DFT results

## SrCaIrPtSn4 in Amm2, -1% biaxial strain parallel to (001)
DFT (r2SCAN) results
mean density of states in a window of roughly ±0.2 eV centred on EF: 0.370 states/eV per atom
strain energy per atom: 2.544 meV/atom
⟨σ∥⟩ (tension positive): -1.783 GPa

## PbHg3SeTe3 in Pmm2, constrained to the PbCd3SeTe3 lattice
PBEsol+D3(BJ) results
computed Eg: 0.4 eV

## ScP in Fm-3m, constrained to the GaP lattice
HSE12s results
mean density of states in a window of roughly ±0.2 eV centred on EF: 0.088 states/eV per atom

## GdTaS4 in C2/c
SevenNet-0 (machine-learned potential) results
volume: 22 Å³ per atom